Calculated properties

HfGeO4 (P21/c) was studied in MACE-MPA-0 (machine-learned potential), where its shear modulus (Hill average) equals 98.10 GPa, its Young's modulus (Hill average) equals 250.2 GPa, its Poisson's ratio (Hill average) equals 0.275, its longitudinal speed of sound in a polycrystal equals 6.349 km/s, its transverse speed of sound in a polycrystal equals 3.538 km/s and its elastic Debye temperature equals 525.3 K.

Within SevenNet-l3i5 (machine-learned potential), h-ScN (P63/mmc) is found to have a shear modulus (Hill average) of 53.50 GPa, a Young's modulus (Hill average) of 140.7 GPa and a Poisson's ratio (Hill average) of 0.315.

Within RPBE, Cs2AgLaCl6 (Fm-3m, #225) is found to have a shear modulus (Hill average) of 6.11 GPa, a Young's modulus (Hill average) of 16.70 GPa, an elastic constant C11 of 29.46 GPa, an elastic constant C12 of 16.64 GPa and an elastic constant C44 of 5.91 GPa.

Within MACE-MPA-0 (machine-learned potential), NbRuSi (F-43m, #216) is found to have a shear modulus (Hill average) of 85.81 GPa, a Young's modulus (Hill average) of 230.2 GPa, an elastic constant C11 of 336.5 GPa, an elastic constant C12 of 194.7 GPa, an elastic constant C44 of 97.51 GPa and a Poisson's ratio (Hill average) of 0.341.

Within MACE-MPA-0 (machine-learned potential), yttrium niobate (YNbO4) (P2/c, #13) is found to have a shear modulus (Hill average) of 59.62 GPa, a Young's modulus (Hill average) of 157.0 GPa, a Poisson's ratio (Hill average) of 0.317, a longitudinal speed of sound in a polycrystal of 6.446 km/s, a transverse speed of sound in a polycrystal of 3.340 km/s and an elastic Debye temperature of 476.7 K.

TiSiC2 (R3m, #160) was studied in PET-OMat-S (machine-learned potential), where its shear modulus (Hill average) equals 66.61 GPa, its Young's modulus (Hill average) equals 177.0 GPa, its elastic constant C11 equals 315.5 GPa, its elastic constant C12 equals 99.15 GPa, its elastic constant C13 equals 92.91 GPa and its elastic constant C33 equals 347.7 GPa.

Ge4PbC3 (P3m1, #156) was studied in PET-OMAD-S (machine-learned potential), where its shear modulus (Hill average) equals 56.57 GPa, its Young's modulus (Hill average) equals 141.9 GPa, its elastic constant C11 equals 162.4 GPa, its elastic constant C12 equals 59.94 GPa, its elastic constant C13 equals 46.43 GPa and its elastic constant C33 equals 244.6 GPa.

Within PBE+D3(BJ), HfSSe (P-3m1) is found to have a shear modulus (Hill average) of 27.27 GPa, a Young's modulus (Hill average) of 65.96 GPa, an elastic constant C11 of 129.1 GPa, an elastic constant C12 of 23.63 GPa and an elastic constant C13 of 9.12 GPa.

Within SevenNet-l3i5 (machine-learned potential), SiGe (Pmm2, #25) is found to have a shear modulus (Hill average) of 38.95 GPa, a Young's modulus (Hill average) of 100.3 GPa, a Poisson's ratio (Hill average) of 0.288, a Vickers hardness (empirical estimate) of 5.881 GPa, a longitudinal speed of sound in a polycrystal of 5.858 km/s and a transverse speed of sound in a polycrystal of 3.199 km/s.

Within MACE-MPA-0 (machine-learned potential), HfZr3N4 (Pm-3m, #221) (with the lattice vectors of HfTi3N4) is found to have a shear modulus (Hill average) of 183.2 GPa, a Young's modulus (Hill average) of 489.6 GPa, an elastic constant C11 of 1007 GPa, an elastic constant C12 of 244.3 GPa, an elastic constant C44 of 106.6 GPa and a Poisson's ratio (Hill average) of 0.336.

CoNiGeSi (Pmm2, #25) was studied in PET-OMat-S (machine-learned potential) (remark: doubtful: it relaxed to a cell whose proportions differ from the given one's by over 8%), where its shear modulus (Hill average) equals 46.36 GPa, its Young's modulus (Hill average) equals 127.1 GPa, its Poisson's ratio (Hill average) equals 0.371, its longitudinal speed of sound in a polycrystal equals 5.536 km/s, its transverse speed of sound in a polycrystal equals 2.506 km/s and its elastic Debye temperature equals 364.7 K.

Zn4S2SeTe (P3m1, #156) was studied in DFT-PBE, where its shear modulus (Hill average) equals 27.60 GPa, its Young's modulus (Hill average) equals 71.26 GPa, its elastic constant C11 equals 95.47 GPa, its elastic constant C12 equals 40.91 GPa and its elastic constant C13 equals 31.42 GPa.

MgCuZnO3 (P3m1, #156) was studied in MACE-MPA-0 (machine-learned potential), where its shear modulus (Hill average) equals 31.29 GPa, its Young's modulus (Hill average) equals 86.14 GPa, its elastic constant C11 equals 182.9 GPa, its elastic constant C12 equals 100.5 GPa, its elastic constant C13 equals 76.94 GPa and its elastic constant C33 equals 173.7 GPa.

Cd2Zn2S3Se (Pm, #6) was studied in Stillinger-Weber (force field), where its shear modulus (Hill average) equals 34.44 GPa and its Young's modulus (Hill average) equals 88.75 GPa.

In the lab, Si (Fd-3m) shows a shear modulus of 66.6 GPa (isotropic aggregate from single-crystal elastic data), a Young's modulus of 162 GPa and a longitudinal speed of sound of 8430 m/s. In the lab, Si (diamond cubic, Fd-3m) shows a Poisson's ratio of 0.28 (300 K, (100) orientation). In the lab, Si (diamond, Fd-3m) shows a Knoop hardness of 1150 kgf/mm² (300 K). Within PET-OMAD-S (machine-learned potential), open-framework silicon (Si24) is found to have a shear modulus (Hill average) of 43.35 GPa, a Young's modulus (Hill average) of 109.7 GPa, an energy relative to the diamond structure of 90.40 meV/atom, a Poisson's ratio (Hill average) of 0.265, a Vickers hardness (empirical estimate) of 6.546 GPa and a longitudinal speed of sound in a polycrystal of 7.921 km/s.

Within rVV10, amakinite (H2FeO2) is found to have a shear modulus (Hill average) of 30.73 GPa, a Young's modulus (Hill average) of 77.85 GPa, an elastic constant C11 of 114.3 GPa, an elastic constant C12 of 37.59 GPa, an elastic constant C13 of 33.31 GPa and an elastic constant C33 of 74.87 GPa.